formula & symmetry & case & functional & remark & result \\
\hline
adsorbed SiBr$_{4}$ on clean CoSi$_{2}$(111) with a Si–Co–Si triple layer as the outermost layer & - & not dissociated, surface concentration 0.91E14 cm-2 & vdW-DF2 & not checked against measurements; at best metastable, as a reacted form is lower in r2SCAN+rVV10 & adsorption energy, negative when adsorption is favourable -0.46 eV \\
moly disilicide & - & step running along the [1$\bar{1}$0] direction on the (110) facet, C11b structure, unreconstructed, one layer high, from the vicinal (1 1 -1) surface with terraces 7.8 Å wide, third lowest-energy edge termination in PBEsol at midway chemical potentials, whose least coordinated atom is Mo with 5 neighbours, with 1 fewer Si atom per period than the crystal and its terraces would have, for the Mo atom with 9 neighbours within 3.13 Å & DFT (PBEsol) & - & displacement u$_{⊥}$ from the bulk lattice site (normal to the vicinal plane, positive outwards) -0.06 angstrom; mean bond strain with respect to the bulk crystal -0.6 %; centre of the occupied d band (ε$_{d}$ − E$_{F}$) -2.53 eV \\
NiAl & Pm-3m & in shear on (110) along [1-11], other stresses relaxed & RPBE & - & shear stress based on instantaneous area at a shear strain γ of 21% 6.41 GPa; shear stress based on instantaneous area at a shear strain γ of 24.5% 7.11 GPa; shear stress based on instantaneous area at a shear strain γ of 28% 7.70 GPa; shear stress based on instantaneous area at a shear strain γ of 31.5% 7.99 GPa; shear stress based on instantaneous area at a shear strain γ of 35% 8.10 GPa; shear stress based on instantaneous area at a shear strain γ of 36.8% 7.95 GPa \\
C at the coincidence interface of Ir(111) with N-terminated TiN(111) & - & one solute atom per 1.02 nm², matched at 16:13 surface cells, rotated by 13.9°, TiN strained by 0.8% and 0.8% & RPBE & not checked against measurements; an idealized interface, with no sites tried inside the TiN & min E$_{seg}$ vs. interstitial solute in bulk Ir (E$_{seg}$ < 0: segregation favored) -1.27 eV \\
vanadium aluminium carbide MAX phase & P6$_{3}$/mmc, #194 & - & PBEsol + Boltzmann transport & the same calculation in r2SCAN missed its lab check & a-axis electron mean free path at 295 K, ρλ/ρ$_{ph}$ 7.70 nm; phonon-limited electron mean free path at 295 K along the c axis, calculated as ρλ divided by the phonon-limited resistivity 6.27 nm; electron mean free path along [100], weighted by contribution to the current, at 295 K 8.81 nm; electron mean free path along [001], weighted by contribution to the current, at 295 K 7.08 nm \\
amorphous SiO2 with 4.1 OH per nm² & - & C atom (in a molecule with no bond to the surface; bonded to 3 H and C; 2.9 Å above the adsorbate-free surface's top heavy atom) of intact adsorbed (3-aminopropyl)triethoxysilane, coverage 0.69 per nm² & PBEsol ΔSCF on r²SCAN+rVV10 geometries & not checked against measurements; one small patch, and a learned potential made the glass; the surface is metastable, as it has a lower form & core-level C 1s binding-energy shift (relative to C bonded to 3 H and C in gaseous APTES) 0.63 eV \\
tetragonal SrTiO3 & I4/mcm & vacancy of Sr, charge -2, atom: Sr with 12 O at 2.66 to 2.90 Å, 3.9 Å from the defect & DFT (r2SCAN) & - & Sr Bader charge q (ground state) 1.62 e; defect-induced change in the Bader charge on strontium -0.01 e \\
adsorbed CN on the Co/Si-terminated (100) surface of CoSi & - & lateral cell area: 1.17 nm² & rev-vdW-DF2 & not checked against measurements; the surface itself rearranges; at best metastable in rev-vdW-DF2 & average formation energy per adsorbate at a coverage of 12.8 nm⁻², relative to gas-phase CH$_{4}$, NH$_{3}$ and H$_{2}$ 3.11 eV \\
gaseous AlMeF2 & - & name: difluoro(methyl)aluminium & ωB97X-D3(BJ) & - & internuclear separation R(Al–C) 1.928 angstrom; distance from the aluminum centre to a ligand fluorine atom 1.650 angstrom; carbon–aluminum–fluorine angle 122 degrees; F-Al-F bond angle 116 degrees \\
diamond cubic Si & Fd-3m & interstitial Zn, in the growth that favours it most, with chemical potentials relative to the elements of 0 eV for Zn & r²SCAN with HSE06 band edges & a lower state may be missing; not checked against measurements & formation energy at the VBM for charge state +2 1.58 eV; formation energy at the VBM for charge state +1 1.85 eV; formation energy at the VBM for charge state 0 2.71 eV; formation energy (E$_{F}$ = E$_{g}$/2) 2.42 eV \\
loss of Cl⁻ from Al(SiH$_{3}$)Cl on gas-phase electron attachment to leave neutral Al(SiH$_{3}$) & - & - & CCSD(T)//ωB97X-D3(BJ) & not checked against measurements & reaction threshold energy from thermochemistry at 0 K 0.20 eV \\
hydroxylated α-Al$_{2}$O$_{3}$(0001) slab bearing 15.3 bridging OH per square nanometer of surface & - & band of the bend of OH bonded to two Al (mixed with the Al-O stretch of OH bonded to two Al; the 5th highest in wavenumber of 5 such; 2 modes per cell) at the reacting site after the step O-H* + MoCl5 → O-MoCl4* + HCl, A$_{cell}$ = 1.4 nm² & r²SCAN+rVV10 & such values missed their lab check in r2SCAN+rVV10; the product may have lower forms; less sure, as it couples to atoms that were held & ω$_{harm}$ (lowest mode of the band) 711 cm⁻¹; harmonic wave number of the uppermost mode in the band 715 cm⁻¹ \\
gas-phase reaction PdCp(allyl) + HF → PdCpF + propene & - & - & ωB97M(2)//PBE0-D3(BJ) & not checked against measurements; a ground state's spin is unsure & heat of reaction at 298 K (ΔH, negative if exothermic) 156.3 kJ/mol \\
amorphous In-Ga mixed oxide with a molar In-to-Ga ratio of 1:5 & - & O atom (bonded to 3 Ga at 1.84 to 2.03 Å), quenched structure 1, no defects & r²SCAN with semicore states & such values missed their lab check; a learned potential made the glass & oxygen-17 quadrupolar coupling C_Q 3.50 MHz \\
single Cu adatom on Ru(0001) with Pb in a quarter of its top layer & - & - & r²SCAN+rVV10 & not checked against measurements; the slab's magnetism may be an artefact; the added element's arrangement is assumed & lowest hopping diffusion barrier 0.641 eV; energy barrier for the exchange mechanism with a surface atom 1.174 eV \\
a free-standing (-111) film of 5 cation layers cut from monoclinic (P21/c) ZrO2 & - & with 1 × (3 O replaced by 2 N) on each face per 44 Å² cell & PBEsol on r²SCAN+rVV10 geometries & not checked against measurements & surface formation energy (mean of both faces, relative to the crystal and free NH3 and H2O at 0 K) 2.82 J/m2; E$_{form}$ referenced to monoclinic P21/c bulk and free molecular NH$_{3}$ and H$_{2}$O at 0 K 780.7 meV per cation; reaction energy per 3 O replaced by 2 N in the bare film, consuming NH$_{3}$ and releasing H$_{2}$O (negative if favorable) 4.810 eV; size of the vacuum-level shift from one face to the other 0.00 eV \\